Computed values

Crystal, Space group, System, Functional, Result
monoclinic RbBiS2, "C2/c, #15", -, r2SCAN+rVV10, mass density 4.63 g cm⁻³; decomposition energy (negative if stable) 59 meV/atom; cohesive energy per atom 3.26 eV per atom
hexagonal Ti2InB, "P63/mmc, #194", -, DFT (PBE), net magnetization 0.00 μ_B/atom
half-Heusler yttrium platinum bismuthide, -, -, r2SCAN+rVV10, volume 24.8 A^3/atom
BiHg2BeF7, Pc, -, HSE06 hybrid DFT, calculated band gap 4.76 eV
orthorhombic LiH2PO4 (lithium dihydrogen phosphate), "Pna21, #33", -, r2SCAN meta-GGA, "max. k_t² 2.5 %; d33,max 4.3 pC/N; maximum longitudinal piezoelectric constant e33 0.27 C m⁻²; maximum e31,f 0.09 C m⁻²; piezoelectric voltage coefficient g33 along the direction of its maximum 95.0 mV m/N; (e31,f²/ε)_max 0.2 GPa"
NaBaCoH6, P63mc, -, r2SCAN meta-GGA, E_f -0.43 eV per atom
LaGeBi, Cmcm, -, r2SCAN+rVV10, volume 28.3 A^3/atom
cubic KTaO3 (potassium tantalate), "Pm-3m, #221", "temperature: 300, carriers: electrons, doping: 19", r2SCAN meta-GGA, "Fröhlich scattering fraction for electrons in the impurity-free crystal at 300 K 98 %; polar optical phonon scattering rate of electrons in the pure crystal at 300 K 27.7 per ps; electron conductivity σn at 300 K (10¹⁹ electrons/cm³, AMSET) 372 S/cm; conduction-band deformation potential 0.9 eV; ε∞ (AMSET input) 4.9; effective polar-mode energy Epo 77 meV"